Q: What does HSEsol give for the (110) surface of Fe5Co3PtNi (space group P4mm) (3.8 Å film)?
A: The calculated energy gap is 0.00 eV.

Q: What does HSE06 hybrid DFT give for a (10-10) slab of Mg4Au3As (space group R-3m, #166) (6.7 Å film)?
A: The calculated energy gap is 0.00 eV.

Q: What does SevenNet-0 (machine-learned potential) give for Li substituting for Cu in IrRhCuSi (space group F-43m) (1 in 8)?
A: The substitution energy E_sub is -1.31 eV.

Task: estimate the BEEF-vdW result for Cu substituting for Ti in C15 TiCo2 (space group Fd-3m) (1 in 8).
Answer: density of states N(E) averaged over approximately EF ± 0.4 eV 1.480 states/eV per atom

Task: estimate the HISS result for H replacing N in Ti2AlN (space group P6_3/mmc, #194) (1 in 8).
Answer: density of states N(E) averaged over approximately EF ± 0.4 eV 0.354 states/eV per atom

Q: What does TM give for Sc5Ir3 (space group P6_3/mcm, #193)?
A: The density of states N(E) averaged over approximately EF ± 0.4 eV is 0.793 states/eV per atom.

Q: What does r2SCAN meta-GGA give for a (10-10) slab of Pd5Sn (space group R32, #155) (4.2 Å film)?
A: The E_surf is 1.59 J m⁻².

Q: What does r2SCAN+rVV10 give for a (010) slab of V2Ti2O7 (space group P-1, #2) (10.0 Å film)?
A: The ionisation energy is 5.59 eV.